When a neutral strontium vacancy (next to 12 Rh and 4 Sr) in monoclinic ordered Sr0.75Ca0.25Rh2 (Cm) (36-atom supercell, referenced to the pure elements) is calculated with r2SCAN meta-GGA, the energy of formation is 2.70 eV.